Crystal & Space group & Method & Remark & Result & measured \\
\hline
Mn2Fe3Pd2 & I4mm & PET-OMat-S (machine-learned potential) & - & C44 88.78 GPa; ν (Hill average) 0.334; polycrystalline longitudinal sound velocity 4.775 km s⁻¹; shear sound speed (polycrystalline) 2.386 km s⁻¹; elastic-constant Debye temperature T_D 340.9 K & - \\
Sn2GeSSe5 & P3m1 & DFT-LDA & - & C44 10.39 GPa; ν (Hill average) 0.291 & - \\
Ti2Cr2N3 & I4/mmm & PET-OMat-S (machine-learned potential) & - & C44 96.38 GPa; ν (Hill average) 0.175; polycrystalline longitudinal sound velocity 7.409 km s⁻¹; shear sound speed (polycrystalline) 4.651 km s⁻¹; elastic-constant Debye temperature T_D 707.3 K & - \\
AgCrTe2 & R-3m & PET-OMat-S (machine-learned potential) & - & C44 3.96 GPa; ν (Hill average) 0.375 & - \\
W5Mn3 & I4/mmm & r2SCAN meta-GGA & doubtful & C44 95.09 GPa; ν (Hill average) 0.335; polycrystalline longitudinal sound velocity 4.657 km s⁻¹; shear sound speed (polycrystalline) 2.319 km s⁻¹; elastic-constant Debye temperature T_D 317.3 K & - \\
Mg3Rh4Ga & P4/mmm & MACE-MPA-0 (machine-learned potential) & - & C44 75.98 GPa; ν (Hill average) 0.270; polycrystalline longitudinal sound velocity 5.227 km s⁻¹; shear sound speed (polycrystalline) 2.934 km s⁻¹; elastic-constant Debye temperature T_D 394.8 K & - \\
Li2CaMgF6 & R3 & SevenNet-l3i5 (machine-learned potential) & - & C44 32.89 GPa; ν (Hill average) 0.248; polycrystalline longitudinal sound velocity 5.805 km s⁻¹; shear sound speed (polycrystalline) 3.362 km s⁻¹; elastic-constant Debye temperature T_D 490.1 K & - \\
SrAuBi & P63/mmc & DFT (PBEsol) & - & C44 20.43 GPa; ν (Hill average) 0.276; polycrystalline longitudinal sound velocity 2.939 km s⁻¹; shear sound speed (polycrystalline) 1.634 km s⁻¹; elastic-constant Debye temperature T_D 176.4 K & - \\
TiCoCuAl & F-43m & DFT (PBEsol) & - & C44 102.1 GPa; ν (Hill average) 0.324; polycrystalline longitudinal sound velocity 6.380 km s⁻¹; shear sound speed (polycrystalline) 3.252 km s⁻¹; elastic-constant Debye temperature T_D 466.7 K & - \\
Zn3As2 & P-3m1 & MACE-MPA-0 (machine-learned potential) & - & C44 8.99 GPa; ν (Hill average) 0.426; polycrystalline longitudinal sound velocity 3.643 km s⁻¹; shear sound speed (polycrystalline) 1.310 km s⁻¹; elastic-constant Debye temperature T_D 165.9 K & Zn3As2 (phase not stated): longitudinal speed of sound 4080 m/s (polycrystal, ultrasonic), transverse speed of sound 2015 m/s, or 2.015 km/s (polycrystal, ultrasonic); Zn3As2 (tetragonal): Debye temperature 290 K \\
Ti4PbSiC2 & P-6m2 & PET-OMAD-S (machine-learned potential) & - & C44 91.18 GPa; ν (Hill average) 0.240; polycrystalline longitudinal sound velocity 6.221 km s⁻¹; shear sound speed (polycrystalline) 3.638 km s⁻¹; elastic-constant Debye temperature T_D 499.4 K & - \\
KLiNb2S6 & R3 & SevenNet-0 (machine-learned potential) & - & C44 3.65 GPa; ν (Hill average) 0.319; polycrystalline longitudinal sound velocity 3.371 km s⁻¹; shear sound speed (polycrystalline) 1.739 km s⁻¹; elastic-constant Debye temperature T_D 196.0 K & - \\
Ti5Pd2 & I4/mmm & EAM (force field) & doubtful: it relaxed to a cell whose proportions differ from the given one's by over 8% & C44 77.59 GPa; ν (Hill average) 0.390 & - \\
MoCo3Si4 & R3 & MACE-MPA-0 (machine-learned potential) & - & C44 109.7 GPa; ν (Hill average) 0.283; polycrystalline longitudinal sound velocity 7.115 km s⁻¹; shear sound speed (polycrystalline) 3.915 km s⁻¹; elastic-constant Debye temperature T_D 570.5 K & - \\
MgPbSe2 & P4/mmm & SevenNet-0 (machine-learned potential) & - & C44 21.75 GPa; ν (Hill average) 0.288; polycrystalline longitudinal sound velocity 3.982 km s⁻¹; shear sound speed (polycrystalline) 2.172 km s⁻¹; elastic-constant Debye temperature T_D 243.5 K & - \\
YMnRuGe2 & I-4m2 & MACE-MPA-0 (machine-learned potential) & - & C44 66.69 GPa; ν (Hill average) 0.311; polycrystalline longitudinal sound velocity 5.128 km s⁻¹; shear sound speed (polycrystalline) 2.685 km s⁻¹; elastic-constant Debye temperature T_D 344.3 K & - \\
La2CoIn8 & P4/mmm & PET-OMat-S (machine-learned potential) & - & C44 29.39 GPa; ν (Hill average) 0.270; polycrystalline longitudinal sound velocity 3.602 km s⁻¹; shear sound speed (polycrystalline) 2.023 km s⁻¹; elastic-constant Debye temperature T_D 228.3 K & - \\
W8Pt & I4/mmm & EAM (force field) & - & C44 142.8 GPa; ν (Hill average) 0.292; polycrystalline longitudinal sound velocity 4.927 km s⁻¹; shear sound speed (polycrystalline) 2.670 km s⁻¹; elastic-constant Debye temperature T_D 352.1 K & - \\
MgTiIrAl & F-43m & r2SCAN meta-GGA & - & C44 125.6 GPa; ν (Hill average) 0.286; polycrystalline longitudinal sound velocity 5.780 km s⁻¹; shear sound speed (polycrystalline) 3.163 km s⁻¹; elastic-constant Debye temperature T_D 425.8 K & - \\
Hf2AgAs4 & P-4m2 & PET-MAD-S 1.6 (machine-learned potential) & - & C44 27.28 GPa; ν (Hill average) 0.327; polycrystalline longitudinal sound velocity 3.992 km s⁻¹; shear sound speed (polycrystalline) 2.025 km s⁻¹; elastic-constant Debye temperature T_D 250.4 K & - \\
Ga3Al2P4Sb & R3m & DFT (PBEsol) & - & C44 37.13 GPa; ν (Hill average) 0.271; estimated Vickers hardness (empirical correlation) 6.051 GPa; polycrystalline longitudinal sound velocity 5.732 km s⁻¹; shear sound speed (polycrystalline) 3.215 km s⁻¹; elastic-constant Debye temperature T_D 381.4 K & - \\
LuSb2O4Cl & P4/mmm & SevenNet-l3i5 (machine-learned potential) & - & C44 20.00 GPa; ν (Hill average) 0.294; polycrystalline longitudinal sound velocity 4.424 km s⁻¹; shear sound speed (polycrystalline) 2.392 km s⁻¹; elastic-constant Debye temperature T_D 317.9 K & - \\
FeCo15Ni4 & P4/mmm & PET-OMat-S (machine-learned potential) & - & C44 132.8 GPa; ν (Hill average) 0.284; polycrystalline longitudinal sound velocity 5.790 km s⁻¹; shear sound speed (polycrystalline) 3.181 km s⁻¹; elastic-constant Debye temperature T_D 476.4 K & - \\
Ta6WMo & I4/mmm & EAM (force field) & - & C44 96.64 GPa; ν (Hill average) 0.333; polycrystalline longitudinal sound velocity 4.378 km s⁻¹; shear sound speed (polycrystalline) 2.190 km s⁻¹; elastic-constant Debye temperature T_D 282.6 K & - \\